Calculated properties

(210) GeHfTa surface in Pnma
functional: r2SCAN
r²SCAN adsorption energy E_ads of molecularly adsorbed H2: -0.66 eV

(110) zinc-blende aluminum phosphide surface
functional: r2SCAN
r²SCAN adsorption energy E_ads of molecularly adsorbed H2: -0.08 eV

(111) AuCu3-type In3Y surface
functional: r2SCAN
r²SCAN adsorption energy E_ads of molecularly adsorbed H2: -0.26 eV

(101) calcium metaniobate surface in P21/c
functional: r2SCAN
r²SCAN adsorption energy E_ads of molecularly adsorbed H2: -0.15 eV

(10-11) ordered Hf0.5Zr0.5 surface in P-6m2
functional: r2SCAN
r²SCAN adsorption energy E_ads of molecularly adsorbed H2: -0.48 eV

(111) In5Y3 surface in Cmcm
functional: r2SCAN
r²SCAN adsorption energy E_ads of molecularly adsorbed H2: -0.22 eV

(131) C3ScTa2 surface in C2/m
functional: r2SCAN
r²SCAN adsorption energy E_ads of molecularly adsorbed H2: -0.16 eV

(001) Cs2S4Zn3 surface in Ibam
functional: r2SCAN
r²SCAN adsorption energy E_ads of molecularly adsorbed H2: -0.07 eV

(20-1) MoNb3W surface in C2/m
functional: r2SCAN
r²SCAN adsorption energy E_ads of molecularly adsorbed H2: -0.30 eV

Zr3GaO in Cmcm, (130) surface
functional: r2SCAN
r²SCAN adsorption energy E_ads of molecularly adsorbed H2: -0.49 eV

(111) CrB-type GeY surface
functional: r2SCAN
r²SCAN adsorption energy E_ads of molecularly adsorbed H2: -0.22 eV

IrO2 in Pa-3, (111) surface
functional: r2SCAN
r²SCAN adsorption energy E_ads of molecularly adsorbed H2: -0.80 eV